First-principles data

PBE0 run on monoclinic HfO2 (P21/c), La on Hf's site (remark: the host may rearrange around La_Hf(+1)) finished: (1+/0) level relative to the valence band maximum = 0.73 eV
r2SCAN+rVV10 run on In2Te5 (C2/m), (10-1) surface, ending in half a plane of Te over Te and Te finished: vertical relaxation of surface tellurium (negative towards the centre of the slab) = -0.44 Å
r2SCAN with HSE06 band edges run on BiPO4 (P21/m), O vacancy, site 4f at 0.17 0.58 0.21 (remark: further charges may be stable) finished: E_ZPL (electron capture, initial charge +1) = 3.02 eV, structural relaxation energy after a defect of charge +1 captures an electron = 1.87 eV, mean phonon energy ħω for electron capture at q = +1 = 29 meV, classical barrier for nonradiative electron capture in the +1 charge state = 0.18 eV, free-to-bound emission peak (radiative electron capture, initial q = +1) = 1.15 eV, luminescence band width at 300 K for capture of an electron by the defect with charge +1 = 0.77 eV
HSE06 hybrid DFT run on 4H-silicon carbide (P63mc), pair made of a P-for-C substitution and a S-for-C substitution finished: pairing energy ((P_C–S_C)³⁺ formed from P_C¹⁺ + S_C²⁺, energy released on pairing) = -0.92 eV, pairing energy ((P_C–S_C)²⁺ formed from P_C¹⁺ + S_C¹⁺, energy released on pairing) = -0.51 eV, pairing energy ((P_C–S_C)¹⁺ formed from P_C¹⁺ + S_C⁰, energy released on pairing) = -0.13 eV, pairing energy ((P_C–S_C)⁰ formed from P_C¹⁺ + S_C⁰ + e⁻, energy released on pairing) = -0.05 eV
r2SCAN meta-GGA run on monoclinic bismuth scandate, (110) slab, top layer half a plane of Sc, then O finished: occupied surface-state energy relative to the VBM = 0.16 eV, isotropic surface stress f (tensile positive) = -0.3 N/m
r2SCAN+rVV10 with HSE06 band edges run on antifluorite sodium selenide (Fm-3m), O-for-Se substitution, in the growth that favours it most finished: energy of defect formation with the Fermi level at the gap centre = 0.94 eV
r2SCAN+U run on Sr7Mn4O12 (P21/c), (011) slab, top layer half a plane of O, then O finished: surface energy γ = 1.10 J/m²
r2SCAN meta-GGA run on BaGaN (C2/m), (001) slab, top layer half a plane of Ba, then 2 Ga finished: work function Φ = 1.83 eV
HSE06 hybrid DFT run on Ge0.75V0.25S (Pnma), random alloy (remark: The cell didn't keep the structure that is given, since its atoms moved up to 1.7 Å from their sites and it was strained by 5%, so its values are those of a distorted form) finished: theoretical Eg = 0.52 eV
HSE06 hybrid DFT run on silver diphosphide (P21/c), (10-1) slab, top layer Ag, then P, from the bulk band edges finished: electron affinity χ = 3.59 eV
r2SCAN meta-GGA run on TmCoSn (Pnma), (101) slab, top layer TmSn, then Tm finished: surface energy γ = 1.14 J/m²
r2SCAN meta-GGA run on zinc-blende cadmium telluride, migration of the As interstitial, charge state +1 finished: three-dimensional migration energy = 0.59 eV
r2SCAN with HSE06 band edges run on Cs2Pd(N3)4 (P21/c), N vacancy, site 4e at 0.16 0.68 0.63 (remark: Its formation energy is below zero at every Fermi level, so either the crystal takes up this defect in bulk, or a competing phase that would limit it isn't listed) finished: (1+/0) level relative to the valence band maximum = 1.56 eV, (1+/0) level's depth below the conduction band minimum = 1.44 eV, (0/1-) level relative to the valence band maximum = 2.69 eV, (0/1-) level's depth below the conduction band minimum = 0.31 eV
r2SCAN meta-GGA run on diamond cubic Si (Fd-3m), N on Si's site next to S on Si's site finished: (1+/0) level relative to the valence band maximum = 0.70 eV
r2SCAN+rVV10 run on rhombohedral antimony selenide, (01-111) slab, top layer Se (out of SbSe), then Sb (out of SbSe) and Se finished: vertical relaxation of surface selenium (negative towards the centre of the slab) = -0.08 Å
r2SCAN with HSE06 band edges run on Mg3(BO3)F3 (P63/m), O vacancy (remark: further charges may be stable) finished: (1-/2-) level relative to the valence band maximum = 7.02 eV, (1-/2-) level's depth below the conduction band minimum = 0.57 eV
r2SCAN+rVV10 with HSE06 band edges run on Ag2CdGeTeSe3 (Cm), Sb-for-Ge substitution, in the growth that favours it most finished: energy of defect formation with the Fermi level at the gap centre = 0.83 eV
HSE06 hybrid DFT run on KCu2NbSe4 (Ama2), W-for-Nb substitution finished: (1+/0) level relative to the valence band maximum = 1.45 eV, (1+/0) level's depth below the conduction band minimum = 0.76 eV, (0/1-) level relative to the valence band maximum = 2.13 eV, (0/1-) level's depth below the conduction band minimum = 0.08 eV
r2SCAN+rVV10 run on AmBr2F (Cm) finished: volume = 25.3 A^3/atom
r2SCAN meta-GGA run on La2Ni4GaSb3 (P-4m2), (112) slab, top layer NiSb, then La2Ni2GaSb finished: surface energy γ = 1.05 J/m²
HSE06 hybrid DFT run on monoclinic zirconia, pair made of a Mg-for-Zr substitution and a Ta-for-Zr substitution (remark: the host may rearrange around Mg_Zr–Ta_Zr(+2); the host may rearrange around Mg_Zr(+1)) finished: pairing energy ((Mg_Zr–Ta_Zr)²⁺ formed from Mg_Zr¹⁺ + Ta_Zr¹⁺, energy released on pairing) = 0.04 eV
HSE06 hybrid DFT run on Sr4NiO6 (R-3c), (10-11) slab, top layer half a plane of Ni, then O, from the bulk band edges finished: valence band maximum below the vacuum level = 5.73 eV
r2SCAN+rVV10 with HSE06 band edges run on Ag2CdSnSe3S (Cm), In-for-Cd substitution, in the growth that favours it most finished: energy of defect formation with the Fermi level at the gap centre = 0.31 eV
r2SCAN+rVV10 run on sodium tetrabromogallate (Pnma), (011) slab, top layer Br, then Br and Br, from the bulk band edges finished: electron affinity χ = 3.30 eV
r2SCAN with HSE06 band edges run on MgMoN2 (P63/mmc), Mo on N's site finished: number of unpaired electrons (q = +1) = 2, number of unpaired electrons (q = 0) = 1, number of unpaired electrons (q = -1) = 0.00, number of unpaired electrons (q = -2) = 1
r2SCAN with HSE06 band edges run on Zr2Pt2GaBi (I-42d), Sn-for-Bi substitution, in the growth that favours it most finished: energy of defect formation with the Fermi level at the gap centre = 0.03 eV
r2SCAN with HSE06 band edges run on lithium orthoniobate (P2/c), F-for-O substitution, site 4g at 0.26 0.14 0.02, in the growth that favours it most finished: defect formation energy ΔHD,q (q = +1, EF = EV) = -3.05 eV, defect formation energy ΔHD,q (q = 0, EF = EV) = 1.03 eV, defect formation energy ΔHD,q (q = -1, EF = EV) = 5.43 eV
r2SCAN with HSE06 band edges run on Ag2InBS4 (I-4), Ag vacancy, site 2c at 0 0.5 0.25, in the growth that favours it most finished: defect formation energy ΔHD,q (q = 0, EF = EV) = 1.06 eV, defect formation energy ΔHD,q (q = -1, EF = EV) = 1.17 eV
r2SCAN meta-GGA run on Cs2H2SiP4O14 (P-1), (001) surface, ending in Cs over O and O, from the bulk band edges finished: electron affinity χ = 0.27 eV
r2SCAN meta-GGA run on YInF6 (Fm-3m), small hole polaron finished: self-trapping energy = 1.83 eV, height of the level above the top of the valence band = 4.36 eV, energy cost of the lattice distortion = 2.53 eV, barrier height for site-to-site hopping = 0.26 eV
r2SCAN meta-GGA run on Y3Mg3IrPd2 (P-62m), (11-20) slab, top layer 2 Mg, then IrPd2 and, on the other side, top layer Mg, then 2 Y finished: average surface energy = 1.08 J/m², mean tensile surface stress averaged over in-plane directions = 1.4 N/m
r2SCAN with HSE06 band edges run on Ca2BiVO6 (Cmc21), Bi vacancy finished: number of unpaired electrons (q = +2) = 1, number of unpaired electrons (q = +1) = 0.00, number of unpaired electrons (q = 0) = 1, number of unpaired electrons (q = -1) = 0.00, number of unpaired electrons (q = -2) = 1, number of unpaired electrons (q = -3) = 0.00